DFT results

formula & case & method & remark & incorporation energy of Br in place of Al (Br supplied by gaseous HBr minus ½ H2, displaced atom going to crystalline Al) [eV] & ΔE_seg (this site minus the equivalent site at 5.3 Å depth) [eV] \\
\hline
single Br-for-Al substitution in the terminating Al plane of Al3Ta(110) & Br relaxes off the site & rev-vdW-DF2 & this method missed its lab check on pure metals & -0.40 & -3.95 \\